Computed values

m-HfO₂, scandium-lithium pair (Sc_Hf–Liᵢ), charge +1, spin 1/2, about C1 symmetry, nucleus: Hf with 7 O at 2.04 to 2.21 Å, 2.21 Å from the atom with the most spin by DD-PBE0 on HSE06 geometries → net spin on the atom (in its Voronoi cell) -0.011 electrons